crystal; functional; remark; standard reduction potential vs SHE [V]
aqueous reduction reaction [V(NH3)(H2O)5]³⁺ + e⁻ ⟶ [V(NH3)(H2O)5]²⁺; r2SCAN-D4/SMD//B3LYP-D4 with no outer waters and a literature proton hydration energy; "the same calculation in ωB97M-V/SMD missed its lab check; the method's mean absolute error on like measurements is 0.26 V"; 0.30